First-principles data

[r²SCAN+SOC] MgNb2Ir2 intermetallic (P4/mbm): density of states within about 0.4 eV of the Fermi level = 0.589 states/eV per atom
[DFT-r2SCAN] plutonium ruthenium silicide (PuRu2Si2) (I4/mmm): density of states within about 0.4 eV of the Fermi level = 0.788 states/eV per atom, spin polarisation near the Fermi level = 39.95 %, largest spin moment on one atom = 4.978 μB
[DFT (LDA)] Ca3Zn intermetallic (Pnma): density of states within about 0.4 eV of the Fermi level = 1.064 states/eV per atom
[DFT-PBEsol] scandium copper zinc silicide (Sc3CuZn3Si2) (P31m), neutral antisite Sc on the Zn sublattice, cell size N_atoms = 27: density of states within about 0.4 eV of the Fermi level = 0.416 states/eV per atom
[DFT-HSE06] Rh7Ga intermetallic (Fm-3m), neutral Ga-site vacancy, cell size N_atoms = 32: density of states within about 0.4 eV of the Fermi level = 0.740 states/eV per atom
[DFT (LDA)] TiNb7Al4C4 (P3m1), Ge substituting for C (site 2 of 4), 25% Ge: density of states within about 0.4 eV of the Fermi level = 0.467 states/eV per atom
[r²SCAN+rVV10] PPt4Se31Sn8Ta4 (P3m1): density of states within about 0.4 eV of the Fermi level = 0.247 states/eV per atom
[PBEsol+D3(BJ)] SrPbAl2O6 (Fm-3m): density of states within about 0.4 eV of the Fermi level = 0.583 states/eV per atom, shear modulus (Hill average) = 89.47 GPa, Young's modulus (Hill average) = 228.6 GPa, Poisson's ratio (Hill average) = 0.277, longitudinal speed of sound in a polycrystal = 6.419 km/s, transverse speed of sound in a polycrystal = 3.563 km/s
[r²SCAN+rVV10] platinum silicide (Pt2Si) (I4/mmm), Co on the Pt site, 1 in every 16 substituted (remark: doubtful: the cell's symmetry or starting geometry may have kept it from a lower structure): density of states within about 0.4 eV of the Fermi level = 0.402 states/eV per atom
[DFT-r2SCAN] Nb2Pd intermetallic (P4/nmm), Hf on the Nb site (next to 13 Nb and 1 Pd), 1 in every 16 substituted: density of states within about 0.4 eV of the Fermi level = 0.832 states/eV per atom
[DFT-r2SCAN] lanthanum scandium palladium oxide (La2ScPdO6) (C2/m), neutral O-site vacancy (3-fold site), cell size N_atoms = 30 (remark: doubtful: the average over energy may be far from the value at the Fermi level itself, and can even change the other way): density of states within about 0.4 eV of the Fermi level = 0.179 states/eV per atom
[MS0] SrNiGa3 intermetallic (I4mm), Si on the Ga site (6-fold site), dopant: Si, 6.67%: density of states within about 0.4 eV of the Fermi level = 0.466 states/eV per atom